{"formula": "perovskite CaTiO3 with 1 In for Ti and 1 Nb for Ti in 8 formula units", "case": "lowest arrangement found, stress-free, space group P1, pseudocubic axes a ≤ b ≤ c", "xc": "DFT-PBEsol", "remark": "not checked against measurements", "lattice constant a [Å]": 3.831, "length of lattice vector b [Å]": 3.853, "c lattice parameter [Å]": 3.862, "cell volume per formula unit [Å³]": 56.98, "⟨B–X–B⟩ angle (B = octahedral cation, X = bridging anion) [degrees]": 151.2, "largest absolute difference between a cell angle and 90° [degrees]": 1.4}
{"formula": "freestanding ZrO2 membrane with (001) faces and 6 cation layers, derived from the antipolar orthorhombic Pbca polymorph", "case": "Miller indices referred to the 10.1 × 5.3 × 5.1 Å cell, unpassivated, 1 Si_Zr per 53 Å² surface cell, dopants in the middle layers", "xc": "one-shot HSE06 on r2SCAN+rVV10 orbitals and geometries", "remark": "not checked against measurements", "solution energy with α-cristobalite consumed and monoclinic ZrO2 released [eV per Si]": 2.221}
{"formula": "4H-SiC", "sg": "P63mc", "case": "Ag on Si's site, 4H polytype, charge -1, spin 1, on the hexagonal site of Si, about C3v symmetry, nucleus: C with 4 Si at 1.87 to 1.89 Å, 2.91 Å from the atom with the most spin, mean of 6 alike", "xc": "hybrid DFT (HSE06)", "isotropic ¹³C hyperfine coupling constant [MHz]": 7.25, "anisotropic ¹³C HFC A_aniso (A∥ = A_iso + 2A_aniso) [MHz]": 2.19, "atomic spin population (Voronoi partitioning) [electrons]": 0.038, "integrated s spin density inside the atomic PAW sphere [electrons]": 0.003, "l = 1 component of the spin population in the atom's PAW sphere [electrons]": 0.023}
{"formula": "wurtzite gallium(III) nitride", "sg": "P63mc", "case": "H-S pair (H_i–S_N), lowest-energy structure taken separately for each charge", "xc": "hybrid DFT (HSE06)", "remark": "the pair may not be bound; not checked against measurements", "relaxation volume ΔV_rel of the +2 charge state, Fermi energy at the valence band edge [Å³]": 17.4, "relaxation volume at charge +2, Fermi level at the bottom of the conduction band [Å³]": 29.6, "biaxial strain coefficient of the formation energy ((001) plane, tensile strain positive) in charge state +2, Fermi energy at the valence-band maximum [meV/%]": -351, "minimum ∂E_form/∂ε over orientations, uniaxial tension along [100] with lateral relaxation, charge state +2, Fermi level at E_v [meV/%]": -151, "max. dE_f/dε over orientations (uniaxial stress ∥ [100], tensile ε > 0, q = +2, E_F = E_VBM) [meV/%]": -101}